[DFT-PBEsol] CuO2F in C2221: volume = 10.4 Å³/atom
[DFT-PBEsol] InMnTiC in P63mc, No. 186 (remark: without LO-TO splitting): highest zone-center phonon frequency = 702 cm-1
[DFT (r2SCAN)] Mg2SiTe4 in I-42m, No. 121: volume = 34.7 Å³/atom
[PET-OMat-S (machine-learned potential)] USb in Pm-3m: formation energy = -0.20 eV/atom; vs expt.: USb (Fm-3m): formation enthalpy -139 kJ/mol (298.15 K, direct reaction calorimetry)
[r2SCAN+D3(BJ)] Nb2TiPtS8 in P3m1, No. 156: density of states within about 0.4 eV of the Fermi level = 0.358 states/eV per atom
[PET-OMat-S (machine-learned potential)] Cu4BaP2 in R-3m, No. 166 (remark: without LO-TO splitting): highest zone-center phonon frequency = 300 cm-1
[DFT (r2SCAN)] KAgHgS2 in C2/m: volume = 26.9 Å³/atom
[vdW-DF-C09] Re3VTe8 in R-3m, No. 166: density of states within about 0.4 eV of the Fermi level = 0.748 states/eV per atom